Simulation summary

Task: estimate the rev-vdW-DF2 result for Rh substituting for Sn in 1T-SnSe2 (space group P-3m1) (1 in 9).
Answer: theoretical largest spacing between adjacent energy levels near the Fermi level 0.429 eV and theoretical ε(lowest unoccupied) − ε(highest occupied) 0.000 eV
When undoped SnSe2 (P-3m1) is measured, the band gap is 1.02 eV.

Task: estimate the r²SCAN result for ZnLa$_{2}$O$_{2}$ (space group I4/mmm, tetragonal).
Answer: N(E) within ~0.4 eV of E$_{F}$ 0.508 states/eV per atom

Task: estimate the r²SCAN result for AuZr$_{2}$B$_{2}$ (space group Cmmm, orthorhombic).
Answer: a-axis length 3.136 angstrom, lattice constant b 13.41 angstrom and lattice parameter c 3.398 angstrom

Q: What does SevenNet-l3i5 (machine-learned potential) give for a neutral Nb-on-Al antisite (site 3 of 5) in Nb2MoAl9 (space group C2/m) (36-atom cell, from the pure elements)?
A: The E$_{f}$ is 0.53 eV.

Task: estimate the HSE06 result for C$_{i}$[0] in SnIn$_{6}$Ag$_{2}$ (space group Cm, monoclinic) (calculated in a cell of 27 atoms).
Answer: N(E) within ~0.4 eV of E$_{F}$ 0.357 states/eV per atom

Q: What does HSE06 give for the (100) surface of RbNaSe (space group P4/nmm) (4.8 Å film)?
A: The electron affinity χ is 1.05 eV.

Q: What does HSE06 give for tetragonal Rh₂NiInB (space group P4/mmm, No. 123)?
A: The theoretical band gap E$_{g}$ is 0.00 eV.

Task: estimate the LDA result for CoHfSi (space group I4/mmm, tetragonal).
Answer: N(E) within ~0.2 eV of E$_{F}$ 0.650 states/eV per atom

Task: estimate the PBEsol result for LaBi3Fe4O12 (space group Pm) (remark: doubtful: the moment doesn't fit the electron count, so bands are partly filled on this k-mesh).
Answer: N(E) within ~0.4 eV of E$_{F}$ 0.580 states/eV per atom, spin polarization around the Fermi energy -65.46 % and largest local spin magnetic moment μ$_{spin}$ 3.130 μ_B

Task: estimate the r2SCAN+D3(BJ) result for Br$_{S}$ (site 1 of 2) in ordered GaTe$_{0.125}$Se$_{0.625}$S$_{0.25}$ (space group P1, triclinic) (1 out of 4).
Answer: a-axis length 3.789 angstrom, lattice constant b 6.518 angstrom, lattice parameter c 16.64 angstrom, ⟨d$_{NN}$⟩ (dopant site, 3-fold coordination) 2.781 angstrom and per-atom volume change ΔV/V$_{0}$ 1.334 %

Q: What does HSE06 give for V$_{S}$[0] (next to 1 Sr and 3 Y) in ordered Sr$_{0.5}$Ca$_{0.5}$Y$_{2}$S$_{4}$ (space group R3m, rhombohedral) (pure-element reservoirs, 28-atom supercell)?
A: The E$_{f}$ is 4.97 eV.

Task: estimate the LDA result for V$_{Mg}$[0] (site 2 of 2) in YMg$_{2}$Si$_{2}$ (space group P4/mmm, tetragonal) (pure-element reservoirs, 30-atom supercell) (remark: doubtful: it includes the strain energy of another functional's geometry).
Answer: E$_{f}$ 0.99 eV

Task: estimate the HSE06 result for Ge$_{Si}$ in Ag$_{2}$MgSiSe$_{4}$ (space group I$\bar{4}$2m, tetragonal) (1 out of 4).
Answer: theoretical largest spacing between adjacent energy levels near the Fermi level 1.608 eV and theoretical ε(lowest unoccupied) − ε(highest occupied) 1.608 eV

Task: estimate the HSEsol result for Ga$_{2}$Ag$_{3}$Sr(110) (space group C2/m, monoclinic) (8.2 Å slab).
Answer: work function φ 3.30 eV

Q: What does optB88-vdW give for Ni$_{Pd}$ in pyrite-type palladium diselenide (1 out of 8)?
A: The N(E) within ~0.4 eV of E$_{F}$ is 0.588 states/eV per atom.

Q: What does PBEsol+DMFT give for Pt$_{2}$VSi$_{3}$ (space group P$\bar{4}$m2, tetragonal)?
A: The largest paramagnetic-state d-shell local moment at long times is 1.122 μ_B, the max. instantaneous d moment is 2.143 μ_B and the effective mass enhancement is 1.858.

Task: estimate the PBEsol result for V$_{3}$TiO$_{8}$ (space group Immm, orthorhombic).
Answer: N(E) within ~0.4 eV of E$_{F}$ 0.497 states/eV per atom, spin polarization around the Fermi energy 76.02 %, largest local spin magnetic moment μ$_{spin}$ 0.994 μ_B and excess enthalpy over a mechanical mixture of Pnnm VO$_{2}$ and Pnnm TiO$_{2}$ 17.99 meV/atom

Q: What does LDA give for Ba4InGa3Bi4 (space group P3m1) (remark: doubtful: it includes the strain energy of another functional's geometry)?
A: The heat of formation is -0.69 eV atom⁻¹.

Task: estimate the HSE06 result for a neutral Nb vacancy (site 1 of 5) in TaNb14Rh (space group P4/mmm) (32-atom cell, from the pure elements) (remark: doubtful: it includes the strain energy of another functional's geometry).
Answer: E$_{f}$ 3.59 eV

Task: estimate the WC result for Pd$_{2}$Pt$_{7}$(0001) (space group P$\bar{3}$1m, trigonal) (6.8 Å slab).
Answer: N(E) within ~0.2 eV of E$_{F}$ 2.412 states/eV per atom

Q: What does HSE06 give for Pt$_{3}$Co(110) (space group Pmmm, orthorhombic) (4.4 Å slab)?
A: The work function φ is 5.35 eV.

Task: estimate the PET-OMat-S (machine-learned potential) result for InSc$_{8}$S$_{4}$ (space group I4/m, tetragonal).
Answer: heat of formation -1.19 eV atom⁻¹

Q: What does LDA give for ordered Hf$_{0.6}$Ti$_{0.4}$Se$_{1.8}$Te$_{0.2}$ (space group P3m1, trigonal)?
A: The N(E) within ~0.4 eV of E$_{F}$ is 0.278 states/eV per atom.

Task: estimate the HSE06 result for V$_{Gd}$[0] in GdKS$_{2}$ (space group R$\bar{3}$m, rhombohedral) (calculated in a cell of 28 atoms) (remark: doubtful: the k-mesh, or the interpolation on it, may be too coarse).
Answer: theoretical ε(lowest unoccupied) − ε(highest occupied) 0.070 eV